* TS2, aqueous H3PO4 attack cleaving Ti-N in the cluster TiF3-NH2 (oxidized surface of a nitride of Ti), 3 further explicit waters, etchant at 1 mol/L, a path on which the metal first binds the new group; at this point: H transfer: B3LYP-D4/C-PCM r(Ti–N_leaving) 2.199 Å, abs(ν_imag) 330 cm⁻¹
* (101) surface of α-cristobalite SiO2 with 4.9 Q³ silanols/nm², band of the umbrella of CH3 bonded to Al (4 modes per cell) at the reacting site after the step O-SiMe3* + Al2Me6 → O-Al2Me5* + SiMe4 (earlier: SiMe3(NMe2) binds at O-H and loses NMe2 as HNMe2), cell area 1.6 nm²: r²SCAN+rVV10 (remark: such values missed their lab check in r2SCAN+rVV10; the product may have lower forms) intensity-weighted centroid of the harmonic frequencies 1199 cm⁻¹, harmonic band position after H → D exchange 946 cm⁻¹
* amorphous Ga2O3, O atom (bonded to 4 Ga; 3.52 Å from the defect) at an O vacancy holding one H (charge -1; as H on metal; the missing O was bonded to 3 Ga; nearest metals Ga at 1.7 Å, Ga at 1.7 Å, Ga at 2.0 Å, Ga at 3.3 Å and Ga at 3.3 Å): LAK on r²SCAN geometries (remark: such values missed their lab check; a learned potential made the glass; metals trap two of the electrons) ¹⁷O quadrupole coupling constant (C_Q) 1.90 MHz
* V_O defect in amorphous In-Sn-Zn oxide, In/Sn/Zn = 1/1/1, average over sites, Fermi energy at the conduction band bottom, with respect to ½O2: r2SCAN (remark: a learned potential made the glass; not checked against measurements) defect formation energy, q = +2 2.31 eV
* monoclinic zirconium dioxide in P21/c, Ge at the Zr position adjacent to Ga at the Zr position, charge 0, spin 1/2, about C1 symmetry, nucleus: Zr with 7 O at 2.04 to 2.37 Å, 4.83 Å from the atom with the most spin: DD-PBE0 on HSE06 geometries (remark: a lower, rearranged state exists; the isotropic part is numerically unsure by about 3 MHz; the isotropic part lacks core polarization) ⁹¹Zr isotropic hyperfine coupling constant -1.22 MHz
* indium gallium oxide (amorphous, 2 In per 1 Ga), O atom (neighbours Ga at 1.92 Å (which has 6 O), Ga at 1.97 Å (5 O), In at 2.06 Å (5 O); 2.52 Å from the defect) at an O vacancy (charge 0; the missing O was bonded to 2 In and 1 Ga; nearest metals Ga at 1.5 Å, In at 1.9 Å, In at 2.4 Å, In at 3.2 Å and Ga at 3.3 Å), 1 eV broadening, energies calibrated against the measured ZnO peak: r²SCAN with half a core hole (remark: not checked against measurements; a learned potential made the glass) σ_peak (O K-edge absorption, 1st of 3 peaks) 0.88 Mb, σ_abs at O K-edge peak 2 of 3 0.81 Mb, oxygen K-edge X-ray absorption cross section at peak 3 of 3 1.10 Mb
* gaseous CoH(PF3)4, at 10 Pa with 100 Pa N2 as the bath gas: unimolecular rate theory on PBE0-D3(BJ) (remark: the same calculation in ωB97M-V missed its lab check on main-group rates) common logarithm of the upper bound to the total one-step unimolecular thermal decomposition rate in s⁻¹ at 200 °C -1.5, common logarithm of the upper bound to the total one-step unimolecular thermal decomposition rate in s⁻¹ at 300 °C 2.3
* transition state of the gas-phase ligand exchange PtH(CH3)2Cp + AlH3 → PtH2(CH3)Cp + AlH2(CH3), elementary reaction 1 of 2 in the spin-singlet route: ωB97X-D3(BJ) Pt–C separation for the bond that undergoes scission in the reaction 2.11 Å, Pt–C Mayer BO (bond cleaved in the reaction) 0.74, Al–H separation for the bond that undergoes scission in the reaction 1.60 Å, Al–H Mayer BO (bond cleaved in the reaction) 0.81, platinum–hydrogen distance for the bond that the reaction forms 2.40 Å, platinum-hydrogen bond order from Mayer analysis for the bond that the reaction forms 0.11
* MgO in Fm-3m, Ag on Mg's site, charge +1, spin 1, about Oh symmetry, nucleus: O with 5 Mg at 2.11 to 2.13 Å and 1 Ag at 2.15 Å, 2.15 Å from the atom with the most spin, mean of 6 alike: HSE06 net p-electron spin within the atom's projector augmented-wave sphere 0.167 electrons
* Mo(110) (clean surface), N atom (in C8H20N2Si; bonded to 2 C and Si, and to Mo of the surface) of reacted SiH2(NEt2)2 (split into C8H21N2Si (on Mo) and H (on Mo)), at a coverage of 0.65/nm²: r²SCAN ΔSCF on r²SCAN+rVV10 geometries (remark: its lab check passed, but had no case like this; other products may be lower) EB(N 1s) (EF = 0, calibrated to one experimental line) 398.74 eV
* Me-amd adsorbed on Ru(10-15) precovered with 23.6 B per nm², 1.69 nm² cell, Me-amd: N,N'-dimethylacetamidinate: rev-vdW-DF2 (remark: this method missed its lab check on clean surfaces; the search may have missed a lower arrangement of the layer; the clean surface's cell may differ in width) coverage-induced change in adsorption energy from the clean surface (positive if weaker) -0.77 eV
* SiF3/Ir(100): r²SCAN+rVV10//rev-vdW-DF2 (remark: the same calculation in rev-vdW-DF2 missed its lab check) formation energy relative to HF(g), SiH4(g) and H2(g) -5.71 eV
* CH3CH(CH3)OH(ads) → CH3CH(CH3)O(ads) + H(ads) on acetylacetonate-covered Rh(111) (1.9 ligands/nm²), 1.57 nm² cell, acac: acetylacetonate: RPBE//rev-vdW-DF2 (remark: the barrier may be too high, as the path starts above the reactants' lowest state; the reactant is unbound in this method, so this means little) reaction barrier measured from the adsorbed reactant 1.22 eV
* a single Al adatom on monolayer WS2: transition-state theory on PBEsol with r²SCAN+rVV10's prefactor (remark: the same calculation in r2SCAN+rVV10 missed its lab check on barriers) hopping rate per path in the easiest direction at 25 °C 9.5e+08 s⁻¹, hopping rate per path in the easiest direction at 100 °C 5e+09 s⁻¹, hopping rate per path in the easiest direction at 250 °C 3.3e+10 s⁻¹, hopping rate per path in the easiest direction at 400 °C 9.3e+10 s⁻¹
* (0001) face of beta-Si3N4 carrying 6.0 NH2 sites and 6.0 NH sites per nm², band of the N-H stretch of weakly hydrogen-bonded NH bonded to Hf and Si (one mode per cell) at the reacting site after the step N-Hf(NH2)(NMe2)2* + NH3 → N-Hf(NH2)2(NMe2)* + HNMe2 (earlier: Hf(NMe2)4 binds at N-H and loses NMe2 as HNMe2, then NH3 replaces the grafted group's NMe2 with NH2, releasing HNMe2), cell area 1.5 nm²: PBEsol (remark: not checked against measurements; another conformer than in r2SCAN+rVV10; the product may have lower forms; rough, from few k-points) absolute IR intensity A per cell (E ∥ surface, both directions summed) 90 km/mol
* the reaction SiH2Cl2* → SiH2Cl* + Cl* on Co/Si-terminated CoSi(100) precovered with 1.3 iPr-amd per nm², 1.56 nm² cell, iPr-amd: N,N'-diisopropylacetamidinate: harmonic transition-state theory on rev-vdW-DF2 (remark: this method missed its lab check on clean surfaces' barriers; it may split as it lands; the barrier may be too high, as the path starts above the reactants' lowest state) log10 kf(200 °C) in s⁻¹ 6.8, log10 kf(300 °C) in s⁻¹ 7.8, log10 kf(400 °C) in s⁻¹ 8.6
* gas-phase ion-pair formation e⁻ + CrCp(NH2) → CrCp⁺ + NH2⁻ + e⁻: CCSD(T)//ωB97X-D3(BJ) (remark: not checked against measurements) minimum energy thermochemically required for the reaction at 0 K 9.45 eV
* gaseous SiH2Et2, name: diethylsilane: binary-encounter-Bethe (BEB) theory on G0W0 levels//ωB97X-D3(BJ) (remark: not checked against measurements) Maxwellian electron-impact ionization rate coefficient at Te = 2 eV 2.9e-16 m³/s, Maxwellian electron-impact ionization rate coefficient at Te = 3 eV 2.8e-15 m³/s, Maxwellian electron-impact ionization rate coefficient at Te = 5 eV 2.1e-14 m³/s, Maxwellian electron-impact ionization rate coefficient at Te = 10 eV 1.1e-13 m³/s
* bare Si(100) slab with p(2×2) dimer buckling, surface Si atom (bonded to 3 Si, and to Ta of the adsorbate; 0.2 Å below the adsorbate-free surface's top heavy atom) beside intact adsorbed Ta(NtBu)(NEt2)3, at a coverage of 0.42/nm²: HSE06 ΔSCF on r²SCAN+rVV10 geometries (remark: its lab check passed, but had no case like this; at best metastable, as a reacted form is lower) BE(Si 2p3/2) relative to E_vac of the surface prior to adsorption (single-line experimental calibration) 103.66 eV, XPS chemical shift of Si 2p3/2 from the substrate component -0.63 eV
* diamond-cubic germanium in Fd-3m, C substitutional adjacent to a Bi substitutional, most favourable atomic arrangement for each defect charge: HSE06 formation energy relative to the unstrained crystal at -1.5% hydrostatic volume strain, charge +1, Fermi energy at the valence band edge -69 meV, formation energy relative to the unstrained crystal at +1.5% hydrostatic volume strain, charge +1, Fermi energy at the valence band edge 66 meV, ΔEf at -2% biaxial strain in the (001) plane, lowest-energy defect orientation, q = +1, EF = E_VBM -29 meV, ΔEf at +2% biaxial strain in the (001) plane, lowest-energy defect orientation, q = +1, EF = E_VBM 283 meV, strain-induced shift in formation energy for the lowest-energy defect orientation, uniaxial stress along [110], -1% strain, q = +1, EF = E_VBM 30 meV, strain-induced shift in formation energy for the lowest-energy defect orientation, uniaxial stress along [110], +1% strain, q = +1, EF = E_VBM 63 meV
* Cl-covered Si0.5Ge0.5(100)(2×1) (two Cl per dimer, one on each atom), recoil ejection of SiCl from the surface, kick 25° from the outward normal at a random open azimuth to the group SiCl as a whole, which has 3 Si-Ge bonds to the surface and whose Si lies 2.03 Å below the highest atom, 1.22 nm² cell at 0 K: r2SCAN (remark: Bader's method divides the host's own bonds unreliably) Bader charge on the kicked Si atom before the kick 1.02 e, avg. Bader charge (bonded Ge neighbors, pre-kick) -0.06 e
* single Ga adatom on the bare Ti termination of TiN(111): transition-state theory on rev-vdW-DF2 (remark: the same calculation in r2SCAN+rVV10 missed its lab check on barriers; the program warned about an electronic state) hopping rate per path in the easiest direction at 25 °C 8.8e+08 s⁻¹, hopping rate per path in the easiest direction at 100 °C 4.6e+09 s⁻¹, hopping rate per path in the easiest direction at 250 °C 3e+10 s⁻¹, hopping rate per path in the easiest direction at 400 °C 8.3e+10 s⁻¹
* ZrO2:Zn (Pca2₁, 3.12% cation-site substitution, 1.56% of O sites vacant for charge balance), (001) epitaxial film, 0% biaxial strain, alloy modeled by one Zr31ZnO63 SQS, polarization reversal of 32 formula units along the lowest path found without constraints: r²SCAN+rVV10 volume per cation at the transition state 33.94 Å³, calculated energy band gap (at the transition state) 4.32 eV
* monoclinic HfO2 in P21/c, Ta on Hf's site next to interstitial H, charge -1, C1 symmetry, local vibrational mode: the 3rd highest of 3: r2SCAN kinetic energy distribution (KED) fraction for the H atom in the defect 0.86, mode KE fraction on one nearby O 0.10